DFT results

Ti2VGe2 (P4/mbm), neutral Ti on the Ge site (Ti(Ge)), pure-element reservoirs, 30-atom supercell; HSE06 (remark: doubtful: it includes the strain energy of another functional's geometry); E_form: 3.10 eV
Pb2Sn8Se5Te5 (P1), neutral Sn on the Pb site (SnPb) (next to 6 Se), pure-element reservoirs, 40-atom supercell; HSE06 (remark: doubtful: it includes the strain energy of another functional's geometry); E_form: 0.46 eV
NaMnSi2O6 (C2/c), neutral O vacancy (site 1 of 3), 40-atom cell, from the pure elements; HSE06; E_form: 5.19 eV
NbW3Si8 (P4/mmm), neutral Si monovacancy (VSi) (site 2 of 4), pure-element reservoirs, 48-atom supercell; r²SCAN; E_form: 2.78 eV
La2TaNbO8 (C2), neutral Ta interstitial, 24-atom cell, from the pure elements; r²SCAN; E_form: 4.18 eV
Nb8RuAl3C4 (Imm2), neutral Ru self-interstitial (Ru(i)), pure-element reservoirs, 32-atom supercell; r2SCAN+SOC (remark: doubtful: it includes the strain energy of another functional's geometry); E_form: 0.28 eV
AgBi3O4Br2 (Amm2), neutral O vacancy, 30-atom cell, from the pure elements; r²SCAN; E_form: 3.34 eV
Mg3GeSi4N8 (C2), neutral Si monovacancy (VSi) (site 2 of 3), pure-element reservoirs, 32-atom supercell; r²SCAN; E_form: 4.75 eV